r2SCAN meta-GGA predicts that an In atom (neighbours O at 2.13, 2.14, 2.17, 2.27 and 2.34 Å; H at 1.85 Å; nearest metal In at 3.15 Å; 1.84 Å from the defect) at interstitial H (charge -1; as H on metal; nearest metals In at 1.8 Å, In at 1.9 Å, Zn at 3.1 Å, In at 3.3 Å and Ga at 3.3 Å) in amorphous In-Ga-Zn oxide (In:Ga:Zn = 4:1:1) (remark: not checked against measurements; a learned potential made the glass; usually not the lowest form at this charge; without the cell's charged background, about 0.2 eV higher per unit of positive charge; with the core hole its sign may differ) has a ΔE_B(In 1s, initial state) with respect to the pristine-film In average of 0.14 eV and an initial-state In 1s core-level binding energy shift relative to the same atom in the defect-free structure of 0.19 eV.

r2SCAN meta-GGA gives an In atom (bonded to 5 O and 1 H; to 6 O without the defect; 1.94 Å from the defect) at an O vacancy holding one H (charge +1; as H on metal; the missing O was bonded to 3 In and 1 Zn; nearest metals Zn at 2.1 Å, In at 2.1 Å, In at 2.6 Å, In at 2.8 Å and Ga at 3.0 Å) in amorphous form of InGaZnO4 (remark: not checked against measurements; a learned potential made the glass; the structure isn't a minimum in HSE06; without the cell's charged background, about 0.2 eV higher per unit of positive charge; with the core hole its sign may differ) a ΔE_B(In 1s, initial state) with respect to the pristine-film In average of 0.31 eV and an initial-state In 1s core-level binding energy shift relative to the same atom in the defect-free structure of 0.39 eV.

r2SCAN meta-GGA gives an In atom (bonded to 5 O; 3.24 Å from the defect) at interstitial H (charge +1; as a hydroxyl; nearest metals In at 2.5 Å, Zn at 2.5 Å, Zn at 2.5 Å, Ga at 2.9 Å and In at 3.2 Å) in amorphous In-Ga-Zn oxide (In:Ga:Zn = 1:1:2) (remark: not checked against measurements; a learned potential made the glass; without the cell's charged background, about 0.2 eV higher per unit of positive charge; with the core hole its sign may differ) a ΔE_B(In 1s, initial state) with respect to the pristine-film In average of 0.14 eV and an initial-state In 1s core-level binding energy shift relative to the same atom in the defect-free structure of -0.16 eV.

r2SCAN meta-GGA predicts that an In atom (bonded to 5 O; 2.46 Å from the defect) at interstitial H (charge -1; as H on metal; nearest metals In at 1.8 Å, In at 2.2 Å, Zn at 2.4 Å, In at 2.5 Å and In at 3.1 Å) in In-Ga-Zn oxide (amorphous, 4:2:3 metal atomic ratio) (remark: not checked against measurements; a learned potential made the glass; usually not the lowest form at this charge; without the cell's charged background, about 0.2 eV higher per unit of positive charge; with the core hole its sign may differ) has a ΔE_B(In 1s, initial state) with respect to the pristine-film In average of -0.09 eV and an initial-state In 1s core-level binding energy shift relative to the same atom in the defect-free structure of 0.01 eV.

r2SCAN meta-GGA predicts that an In atom (bonded to 5 O and 1 H; to 6 O without the defect; 1.98 Å from the defect) at an O vacancy holding one H (charge +1; as H on metal; the missing O was bonded to 3 In and 1 Zn; nearest metals Zn at 1.9 Å, In at 2.2 Å, In at 2.6 Å, In at 2.7 Å and Zn at 2.7 Å) in amorphous ternary oxide containing indium and zinc in a mole ratio of 1 to 1 (remark: not checked against measurements; a learned potential made the glass; without the cell's charged background, about 0.2 eV higher per unit of positive charge; with the core hole its sign may differ) has a ΔE_B(In 1s, initial state) with respect to the pristine-film In average of 0.54 eV and an initial-state In 1s core-level binding energy shift relative to the same atom in the defect-free structure of 0.43 eV.

r2SCAN meta-GGA gives an In atom (bonded to 5 O; 2.86 Å from the defect) at interstitial H (charge -1; as a hydroxyl; nearest metals Zn at 2.2 Å, Zn at 2.4 Å, Zn at 2.4 Å, Ga at 2.6 Å and In at 2.9 Å) in In-Ga-Zn oxide (amorphous, 1:1:4 metal atomic ratio) (remark: not checked against measurements; a learned potential made the glass; it may ionize in a larger cell; metals trap two of the electrons, and in HSE06 such forms are almost never as stable as charge +1; without the cell's charged background, about 0.2 eV higher per unit of positive charge; with the core hole its sign may differ) a ΔE_B(In 1s, initial state) with respect to the pristine-film In average of -0.44 eV and an initial-state In 1s core-level binding energy shift relative to the same atom in the defect-free structure of -0.03 eV.

r2SCAN meta-GGA predicts that an In atom (bonded to 6 O; 3.90 Å from the defect) at interstitial H (charge +1; as a hydroxyl; nearest metals In at 2.6 Å, In at 2.7 Å, In at 2.8 Å, In at 2.9 Å and In at 3.0 Å) in amorphous ternary oxide containing indium and gallium in a mole ratio of 3 to 1 (remark: not checked against measurements; a learned potential made the glass; includes a lasting rearrangement of the glass; without the cell's charged background, about 0.2 eV higher per unit of positive charge; with the core hole its sign may differ) has a ΔE_B(In 1s, initial state) with respect to the pristine-film In average of 0.17 eV and an initial-state In 1s core-level binding energy shift relative to the same atom in the defect-free structure of 0.08 eV.

r2SCAN meta-GGA predicts that an In atom (neighbours O at 2.08, 2.11, 2.14, 2.16 and 2.24 Å; nearest metal In at 3.27 Å; 2.74 Å from the defect) at interstitial H (charge +1; as a hydroxyl; nearest metals In at 2.7 Å, In at 2.7 Å, In at 2.7 Å, In at 2.8 Å and In at 2.9 Å) in amorphous form of In2O3 (remark: not checked against measurements; a learned potential made the glass; without the cell's charged background, about 0.2 eV higher per unit of positive charge; with the core hole its sign may differ) has a ΔE_B(In 1s, initial state) with respect to the pristine-film In average of 0.34 eV and an initial-state In 1s core-level binding energy shift relative to the same atom in the defect-free structure of 0.38 eV.

r2SCAN meta-GGA gives an In atom (bonded to 4 O; 3.40 Å from the defect) at an O vacancy holding two H (charge 0; as two H on metals; the missing O was bonded to 3 In and 1 Ga; nearest metals Ga at 1.9 Å, In at 2.2 Å, In at 2.3 Å, In at 2.5 Å and In at 3.4 Å) in amorphous ternary oxide containing indium and gallium in a mole ratio of 2 to 1 (remark: not checked against measurements; a learned potential made the glass; with the core hole its sign may differ) a ΔE_B(In 1s, initial state) with respect to the pristine-film In average of 0.27 eV and an initial-state In 1s core-level binding energy shift relative to the same atom in the defect-free structure of -0.03 eV.

r2SCAN meta-GGA predicts that an In atom (bonded to 5 O; 2.80 Å from the defect) at an O vacancy holding one H (charge -1; as H on metal; the missing O was bonded to 2 In and 1 Ga; nearest metals Ga at 1.5 Å, In at 1.7 Å, In at 2.3 Å, Ga at 3.8 Å and In at 3.9 Å) in amorphous In-Ga-Zn oxide (In:Ga:Zn = 2:1:1) (remark: not checked against measurements; a learned potential made the glass; metals trap two of the electrons, and in HSE06 such forms are almost never as stable as charge +1; without the cell's charged background, about 0.2 eV higher per unit of positive charge; with the core hole its sign may differ) has a ΔE_B(In 1s, initial state) with respect to the pristine-film In average of 0.11 eV and an initial-state In 1s core-level binding energy shift relative to the same atom in the defect-free structure of 0.11 eV.

r2SCAN meta-GGA gives an In atom (with a share of the trapped electrons; neighbours O at 2.11, 2.16, 2.26 and 2.28 Å; nearest metal In at 2.72 Å; 4.43 Å from the defect) at interstitial H (charge -1; as a hydroxyl; nearest metals Ga at 2.3 Å, In at 2.5 Å, In at 2.5 Å, In at 2.8 Å and Ga at 2.9 Å) in amorphous In-Ga-Zn oxide (In:Ga:Zn = 3:1:1) (remark: not checked against measurements; a learned potential made the glass; it may ionize in a larger cell; metals trap two of the electrons, and in HSE06 such forms are almost never as stable as charge +1; includes a lasting rearrangement of the glass; without the cell's charged background, about 0.2 eV higher per unit of positive charge; with the core hole its sign may differ) a ΔE_B(In 1s, initial state) with respect to the pristine-film In average of 0.25 eV and an initial-state In 1s core-level binding energy shift relative to the same atom in the defect-free structure of 0.47 eV.

r2SCAN meta-GGA predicts that an In atom (bonded to 5 O; 3.96 Å from the defect) at an O vacancy (charge +2; the missing O was bonded to 1 In, 1 Ga and 2 Zn; nearest metals Zn at 2.0 Å, Zn at 2.3 Å, In at 2.6 Å, Ga at 2.6 Å and In at 3.3 Å) in In-Ga-Zn oxide (amorphous, 3:1:2 metal atomic ratio) (remark: not checked against measurements; a learned potential made the glass; without the cell's charged background, about 0.2 eV higher per unit of positive charge; with the core hole its sign may differ) has a ΔE_B(In 1s, initial state) with respect to the pristine-film In average of 0.27 eV and an initial-state In 1s core-level binding energy shift relative to the same atom in the defect-free structure of 0.35 eV.

r2SCAN meta-GGA gives an In atom (bonded to 6 O; 3.72 Å from the defect) at interstitial H (charge -1; as a hydroxyl; nearest metals In at 2.6 Å, In at 2.8 Å, Ga at 2.9 Å, Ga at 3.0 Å and Ga at 3.4 Å) in amorphous ternary oxide containing indium and gallium in a mole ratio of 1 to 2 (remark: not checked against measurements; a learned potential made the glass; metals trap two of the electrons, and in HSE06 such forms are almost never as stable as charge +1; without the cell's charged background, about 0.2 eV higher per unit of positive charge; with the core hole its sign may differ) a ΔE_B(In 1s, initial state) with respect to the pristine-film In average of -0.02 eV and an initial-state In 1s core-level binding energy shift relative to the same atom in the defect-free structure of -0.33 eV.

r2SCAN meta-GGA predicts that an In atom (bonded to 5 O and 1 H; to 5 O without the defect; 1.98 Å from the defect) at interstitial H (charge -1; as H on metal; nearest metals In at 1.8 Å, In at 2.0 Å, Ga at 3.2 Å, In at 3.3 Å and Zn at 3.5 Å) in In-Ga-Zn oxide (amorphous, 10:1:1 metal atomic ratio) (remark: not checked against measurements; a learned potential made the glass; usually not the lowest form at this charge; without the cell's charged background, about 0.2 eV higher per unit of positive charge; with the core hole its sign may differ) has a ΔE_B(In 1s, initial state) with respect to the pristine-film In average of 0.05 eV and an initial-state In 1s core-level binding energy shift relative to the same atom in the defect-free structure of -0.09 eV.

r2SCAN meta-GGA gives an In atom (bonded to 6 O; 2.91 Å from the defect) at interstitial H (charge +1; as a hydroxyl; nearest metals Zn at 2.3 Å, Zn at 2.5 Å, In at 2.5 Å, In at 2.7 Å and In at 2.9 Å) in In-Ga-Zn oxide (amorphous, 5:1:6 metal atomic ratio) (remark: not checked against measurements; a learned potential made the glass; without the cell's charged background, about 0.2 eV higher per unit of positive charge; with the core hole its sign may differ) a ΔE_B(In 1s, initial state) with respect to the pristine-film In average of 0.10 eV and an initial-state In 1s core-level binding energy shift relative to the same atom in the defect-free structure of 0.04 eV.

r2SCAN meta-GGA predicts that an In atom (bonded to 6 O; 2.58 Å from the defect) at an O vacancy (charge 0; the missing O was bonded to 4 In; nearest metals In at 1.7 Å, In at 1.9 Å, In at 2.1 Å, In at 2.6 Å and Zn at 3.2 Å) in In-Ga-Zn oxide (amorphous, 5:1:3 metal atomic ratio) (remark: not checked against measurements; a learned potential made the glass; it may ionize in a larger cell; with the core hole its sign may differ) has a ΔE_B(In 1s, initial state) with respect to the pristine-film In average of 0.02 eV and an initial-state In 1s core-level binding energy shift relative to the same atom in the defect-free structure of -0.22 eV.

r2SCAN meta-GGA gives an In atom (bonded to 5 O; to 4 O without the defect; 3.22 Å from the defect) at interstitial H (charge +1; as a hydroxyl; nearest metals Ga at 2.4 Å, In at 2.5 Å, Ga at 2.7 Å, Ga at 2.8 Å and In at 3.2 Å) in In-Ga-Zn oxide (amorphous, 2:2:1 metal atomic ratio) (remark: not checked against measurements; a learned potential made the glass; without the cell's charged background, about 0.2 eV higher per unit of positive charge; with the core hole its sign may differ) a ΔE_B(In 1s, initial state) with respect to the pristine-film In average of 0.18 eV and an initial-state In 1s core-level binding energy shift relative to the same atom in the defect-free structure of 0.15 eV.

r2SCAN meta-GGA gives an In atom (bonded to 5 O; 3.19 Å from the defect) at interstitial H (charge +1; as a hydroxyl; nearest metals Ga at 2.4 Å, Ga at 2.5 Å, In at 2.5 Å, In at 2.6 Å and Ga at 3.1 Å) in amorphous In-Ga oxide (In:Ga = 1:1) (remark: not checked against measurements; a learned potential made the glass; without the cell's charged background, about 0.2 eV higher per unit of positive charge; with the core hole its sign may differ) a ΔE_B(In 1s, initial state) with respect to the pristine-film In average of 0.45 eV and an initial-state In 1s core-level binding energy shift relative to the same atom in the defect-free structure of 0.05 eV.

r2SCAN meta-GGA gives an In atom (neighbours O at 2.13, 2.16, 2.22, 2.24, 2.29 and 2.32 Å; nearest metal Zn at 3.01 Å) in amorphous ternary oxide containing indium and zinc in a mole ratio of 1 to 3 (no defects, quench #3) (remark: not checked against measurements; a learned potential made the glass) a ΔE_B(In 1s, initial state) with respect to the pristine-film In average of 0.08 eV.

r2SCAN meta-GGA predicts that an In atom (bonded to 6 O; to 5 O without the defect; 2.80 Å from the defect) at interstitial H (charge -1; as a hydroxyl; nearest metals Zn at 2.4 Å, Zn at 2.7 Å, In at 2.7 Å, In at 2.7 Å and In at 2.8 Å) in In-Ga-Zn oxide (amorphous, 1:3:6 metal atomic ratio) (remark: not checked against measurements; a learned potential made the glass; metals trap two of the electrons, and in HSE06 such forms are almost never as stable as charge +1; includes a lasting rearrangement of the glass; without the cell's charged background, about 0.2 eV higher per unit of positive charge; with the core hole its sign may differ) has a ΔE_B(In 1s, initial state) with respect to the pristine-film In average of -0.02 eV and an initial-state In 1s core-level binding energy shift relative to the same atom in the defect-free structure of 0.03 eV.

r2SCAN meta-GGA predicts that an In atom (bonded to 5 O; 2.72 Å from the defect) at an O vacancy holding one H (charge +1; as H on metal; the missing O was bonded to 3 In and 1 Zn; nearest metals Zn at 2.1 Å, In at 2.1 Å, In at 2.6 Å, In at 3.1 Å and In at 3.2 Å) in amorphous ternary oxide containing indium and zinc in a mole ratio of 1 to 2 (remark: not checked against measurements; a learned potential made the glass; without the cell's charged background, about 0.2 eV higher per unit of positive charge; with the core hole its sign may differ) has a ΔE_B(In 1s, initial state) with respect to the pristine-film In average of 0.09 eV and an initial-state In 1s core-level binding energy shift relative to the same atom in the defect-free structure of 0.08 eV.